Crystal & Case & Method & Remark & Ga 2p initial-state CLS vs. defect-free bulk [eV] \\
\hline
gallium antimonide & vacancy–silicon defect pair (V_Sb–Si_Sb), charge 0, atom: Ga with 1 Si at 2.39 Å and 2 Sb at 2.64 Å, 2.4 Å from the defect & r2SCAN ΔSCF & such values missed their lab check, which had only other elements; one k-point can split like atoms by about 0.3 eV & 0.26 \\